Calculated properties

compound, case, theory, remark, "Δφ (electrostatic potential in vacuum, above minus below) [mV]", interlayer shear frequency ωS in the rigid-layer model [cm^-1], ω_LBM (rigid layers) [cm^-1]
antiparallel bilayer in AbC AcB stacking made of CdI2-type ZnBr2 lying on PtSe2, "registry given bottom first, anions in caps, strained to a shared lattice constant a", rev-vdW-DF2, not checked against measurements, 245.9, 13.7, 25.5